Within ωB97M-V//ωB97X-D3(BJ), the gas-phase dissociative ionization e⁻ + SbCl3(OMe2) → SbCl2(OMe2) + Cl⁺ + 2 e⁻ (remark: not checked against measurements) is found to have a thermochemical threshold energy at 0 K of 16.40 eV. Within ωB97M-V//ωB97X-D3(BJ), the gas-phase dissociative ionization e⁻ + BMe2(SiMe3) → BMe2 + SiMe3⁺ + 2 e⁻ (remark: not checked against measurements) is found to have a thermochemical threshold energy at 0 K of 9.76 eV. Within CCSD(T)//ωB97X-D3(BJ), the gas-phase dissociative electron attachment e⁻ + Te(NHMe)(NEtMe) → Te(NHMe)⁻ + NEtMe (remark: not checked against measurements) is found to have a thermochemical threshold energy at 0 K of 0.27 eV. Within ωB97M-V//ωB97X-D3(BJ), the gas-phase dissociative electron attachment e⁻ + CuCp(NH3) → Cu(NH3)⁻ (as loosely held pieces) + Cp (remark: not checked against measurements) is found to have a thermochemical threshold energy at 0 K of 2.46 eV. the BCl₂⁻ channel of dissociative electron attachment to gaseous BCl₂(hmds), with loss of neutral hmds (hmds: bis(trimethylsilyl)amido) was studied in r²SCAN-D4//ωB97X-D3(BJ) (remark: not checked against measurements), where its thermochemical threshold energy at 0 K equals 4.12 eV. Within ωB97M-V//ωB97X-D3(BJ), the gas-phase DEA channel YCl₃(py) + e⁻ → YCl₃⁻ + py (py: pyridine) (remark: not checked against measurements) is found to have a thermochemical threshold energy at 0 K of 0.18 eV. the gas-phase dissociative ionization e⁻ + Fe(CO)3(PF3) → Fe(CO)2(PF3)⁺ + CO + 2 e⁻ was studied in B2GP-PLYP-D3(BJ)//ωB97X-D3(BJ) (remark: not checked against measurements; a ground state's spin is unsure; spin-contaminated), where its thermochemical threshold energy at 0 K equals 9.28 eV. the gas-phase dissociative ionization e⁻ + PMe2(NEtMe) → PMe2⁺ + NEtMe + 2 e⁻ was studied in ωB97M-V//ωB97X-D3(BJ) (remark: not checked against measurements), where its thermochemical threshold energy at 0 K equals 10.73 eV. Within B2GP-PLYP-D3(BJ)//ωB97X-D3(BJ), the gas-phase ion-pair formation e⁻ + Y(OH)(OEt)2 → Y(OH)(OEt)⁺ + OEt⁻ + e⁻ (remark: not checked against measurements) is found to have a thermochemical threshold energy at 0 K of 8.66 eV. the gas-phase dissociative ionization e⁻ + MgPhCl → MgCl⁺ + Ph + 2 e⁻ was studied in CCSD(T)//ωB97X-D3(BJ) (remark: not checked against measurements), where its thermochemical threshold energy at 0 K equals 10.87 eV. the gas-phase dissociative electron attachment e⁻ + Co(EtCp)F → Co(EtCp)⁻ + F was studied in r²SCAN-D4//ωB97X-D3(BJ) (remark: not checked against measurements), where its thermochemical threshold energy at 0 K equals 4.50 eV. Within ωB97M-V//ωB97X-D3(BJ), the gas-phase dissociative ionization e⁻ + V(NtBu)Br3 → V(NtBu)Br2 + Br⁺ + 2 e⁻ (remark: not checked against measurements; far from the other functionals; the double hybrid and the other functionals disagree) is found to have a thermochemical threshold energy at 0 K of 14.25 eV. the gas-phase ion-pair formation e⁻ + Hf(NiPr2)(OMe)3 → Hf(NiPr2)(OMe)2⁺ (rearranged) + OCH3⁻ + e⁻ was studied in ωB97M-V//ωB97X-D3(BJ) (remark: not checked against measurements), where its thermochemical threshold energy at 0 K equals 8.95 eV. dissociative electron ionisation of an isolated CrF₅ molecule into CrF₄⁺, atomic fluorine and 2 outgoing electrons was studied in CCSD(T)//ωB97X-D3(BJ) (remark: not checked against measurements; some of this molecule's thresholds have a large triples correction), where its thermochemical threshold energy at 0 K equals 13.21 eV. Within B2GP-PLYP-D3(BJ)//ωB97X-D3(BJ), the gas-phase dissociative electron attachment e⁻ + NbCl4(OSiMe3) → NbCl4⁻ + OSiMe3 (remark: not checked against measurements) is found to have a thermochemical threshold energy at 0 K of 1.83 eV. Within B2GP-PLYP-D3(BJ)//ωB97X-D3(BJ), the gas-phase dissociative electron attachment e⁻ + P(NH2)(OtBu)2 → P(NH2)(OtBu) + OtBu⁻ (remark: not checked against measurements) is found to have a thermochemical threshold energy at 0 K of 2.04 eV. the Cl⁻/YCl₃(py) DEA channel (gas phase, YCl₂(py) as the neutral fragment) (py: pyridine) was studied in B2GP-PLYP-D3(BJ)//ωB97X-D3(BJ) (remark: not checked against measurements), where its thermochemical threshold energy at 0 K equals 1.78 eV. Within CCSD(T)//ωB97X-D3(BJ), the gas-phase dissociative ionization e⁻ + GaCpMe2 → GaMe2 + Cp⁺ + 2 e⁻ (remark: not checked against measurements) is found to have a thermochemical threshold energy at 0 K of 11.43 eV. the gas-phase dissociative electron attachment e⁻ + V(OMe)3 → V(OMe)2⁻ + OCH3 was studied in CCSD(T)//ωB97X-D3(BJ) (remark: not checked against measurements; spin-contaminated), where its thermochemical threshold energy at 0 K equals 3.26 eV. the gas-phase dissociative ionization e⁻ + Ta(NEt)I3 → Ta(NEt)I2⁺ + I + 2 e⁻ was studied in CCSD(T)//ωB97X-D3(BJ) (remark: not checked against measurements), where its thermochemical threshold energy at 0 K equals 10.83 eV. the gas-phase dissociative electron attachment e⁻ + LaPhCl2 → LaPhCl + Cl⁻ was studied in r²SCAN-D4//ωB97X-D3(BJ) (remark: not checked against measurements), where its thermochemical threshold energy at 0 K equals 1.73 eV. the gas-phase dissociative ionization e⁻ + Cu(acac)(PMe3) → Cu(PMe3)⁺ + acac + 2 e⁻ (acac: acetylacetonato) was studied in r²SCAN-D4//ωB97X-D3(BJ) (remark: not checked against measurements), where its thermochemical threshold energy at 0 K equals 9.71 eV. the gas-phase dissociative electron attachment e⁻ + Se(NH2)(OtBu) → Se(OtBu)⁻ + NH2 was studied in PBE0-D3(BJ)//ωB97X-D3(BJ) (remark: not checked against measurements), where its thermochemical threshold energy at 0 K equals 0.81 eV. the gas-phase dissociative electron attachment e⁻ + MnCp(CO)(SMe2) → Mn(CO)(SMe2)⁻ (rearranged) + Cp was studied in PBE0-D3(BJ)//ωB97X-D3(BJ) (remark: not checked against measurements), where its thermochemical threshold energy at 0 K equals 0.54 eV.